Calculated properties

formula & space group & theory & hole effective mass mh* harmonically averaged over directions [mₑ] \\
\hline
Ga4PAs3 & #8 & rSCAN & 0.144 \\